DFT results

With DFT (PBEsol), we obtain for ordered InTe0.5Se0.5 (space group Ima2) (remark: doubtful: the cell and its end members may not have kept one structure) an energy relative to the composition-weighted average of InTe and InSe in their I4/mcm forms of 10.01 meV per atom.